Calculated properties

[r²SCAN on HSE06 geometries] β-Ga2O3 (C2/m), Os on Ga's site, charge +2, spin 3/2, on the Ga site with 6 O at a mean 2.00 Å, about Cs symmetry, nucleus: Ga with 4 O at 1.81 to 1.93 Å, 3.47 Å from the atom with the most spin, mean of 2 alike (remark: the isotropic part lacks core polarization; in a test radical the isotropic part was over 25% off the all-electron value): isotropic ⁶⁹Ga hyperfine coupling a = 8.95 MHz, axial ⁶⁹Ga hyperfine coupling b (A∥ = a + 2b) = 0.99 MHz
[DD-PBE0 on HSE06 geometries] GaN, (Be_Ga + B_Ga) complex, charge 0, spin 1/2, about Cs symmetry, nucleus: Ga with 4 N at 1.92 to 2.01 Å, 2.01 Å from the atom with the most spin, mean of 2 alike (remark: the isotropic part lacks core polarization): isotropic ⁶⁹Ga hyperfine coupling a = -85.7 MHz, axial ⁶⁹Ga hyperfine coupling b (A∥ = a + 2b) = -1.24 MHz